DFT results

GGA-PBE predicts that the (11-20) ZnSiSe3 surface (R3c, No. 161) (6.5 Å film) (remark: doubtful: the cells may differ in a second way, such as a distortion that only some of them made, so their differences needn't come from the stated change) has a nearest-neighbor distance averaged over all atoms of 2.341 Å, a slab thickness between the outermost nuclei of 5.888 Å and a separation of the closest pair of atoms of 2.241 Å.
SevenNet-l3i5 (machine-learned potential) gives Fe3Ni5B4 (Pm, No. 6) a B0 of 214 GPa.
GGA-PBE gives a neutral Hf vacancy in HfTiN2 (P4/mmm) (32-atom cell) a mean radial displacement of the defect's first coordination shell (positive outward) of 0.024 Å and a max. displacement of host atoms of 0.112 Å.
GGA-PBE gives MgCdZnO3 (P3m1, No. 156) a length of lattice vector a of 3.140 Å, a c-axis length of 7.804 Å, a D_calc of 6.234 g cm⁻³, a nearest-neighbor distance averaged over all atoms of 2.194 Å and a separation of the closest pair of atoms of 2.150 Å.
r²SCAN predicts that cubic barium fluoride (Fm-3m, No. 225) (remark: doubtful: it includes the strain energy of another functional's geometry) has an enthalpy of formation of -4.16 eV per atom. As measured, it has a formation enthalpy of -1207.1 kJ/mol (298 K).
MACE-MPA-0 (machine-learned potential) gives GeSn3O8 (Immm, No. 71) an enthalpy of formation of -1.79 eV per atom.
vdW-DF2 predicts that Sc3AlIn2N6 (C2/m) has an E_mix (ref. ScInN2 and ScAlN2, both C2/m) of 15.45 meV/atom.
RPBE gives the (110) L10 PdNi surface (5.6 Å film) a net magnetization of 0.61 μB/atom.